Simulation summary

compound	case	functional	shortest distance from the molecule's C to an inhibitor's H [Å]	h(Ru) of the precursor above the uppermost heavy atom of the unperturbed layer [Å]	total Bader charge of the adsorbed molecule [e]
clean (100) surface of TiN	(1,3-cyclohexadiene)(p-cymene)ruthenium adsorbed on a full inhibitor layer of acetic acid (bound by AcOH → C2H3O2* + ½ H2; 5.6 per nm²), simulation cell cross-section 1.78 nm²	r2SCAN+rVV10	2.57	3.2	0.02